First-principles data

Q: What does r2SCAN give for a neutral W vacancy (site 1 of 3) in W4Mo2C3 (Cm) (27-atom cell, from the pure elements)?
A: The ΔE_f is 1.6 eV.

Task: estimate the r2SCAN result for an iodine substitutional on tellurium in zinc-blende HgTe (doped with 6.25% iodine).
Answer: a 6.620 Å, average nearest-neighbor distance at the 4-coordinate dopant site 3.197 Å and per-atom volume change ΔV/V_0 2.143 %

Q: What does r2SCAN give for Ag1 F6 Te1 (Fm-3m)?
A: The atomic volume is 20 Å³/atom.

Task: estimate the OFR2 result for a chlorine substitutional on fluorine (6-fold site) in Au1 Cs2 F6 Na1 (I4/mmm) (1-in-18 replacement).
Answer: calculated maximum bandgap in the neighbourhood of the Fermi energy 2.810 eV and calculated energy of the lowest unoccupied state relative to the highest occupied state 1.188 eV

Task: estimate the r2SCAN result for Cd substituting for Li in CsLi2H6N3 (Cmcm) (12.5% Cd).
Answer: a 8.843 Å, unit cell dimension b 11.49 Å, unit-cell edge length c 5.509 Å, average nearest-neighbor distance at the 6-coordinate dopant site 2.435 Å and per-atom volume change ΔV/V_0 8.117 %

Task: estimate the r2SCAN+rVV10 result for In2 Na1 Ni2 (P-1).
Answer: atomic volume 19 Å³/atom

Task: estimate the MACE-MPA-0 (machine-learned potential) result for a silicon substitutional on germanium (site 1 of 3) in Ge4 Nb3 Ti3 (C2) (1-in-12 replacement).
Answer: substitution energy E_sub -0.3 eV

Task: estimate the HSE06 result for CsRbLi2Cd2Te4 (C222).
Answer: average distance from Rb to its 8 nearest neighbors 3.978 Å

Task: estimate the r2SCAN result for a (010)-oriented ordered In0.6Ga0.4P0.6Sb0.4 surface (Cm) (8.4 Å thick).
Answer: surface formation energy 0.5 J/m²

Q: What does r2SCAN give for In1 Mg1 Ni1 (Pnma)?
A: The atomic volume is 19 Å³/atom.

Q: What does MACE-MPA-0 (machine-learned potential) give for a (110)-oriented B2 DyCd surface (10.5 Å thick)?
A: The surface formation energy is 0.8 J/m².

Task: estimate the LDA result for Bi substituting for Sn (site 2 of 2) in Sn3Te4 (R-3m) (1 in 12).
Answer: density of electronic states g(E) within roughly 0.4 eV on either side of the Fermi level 0.496 states/eV per atom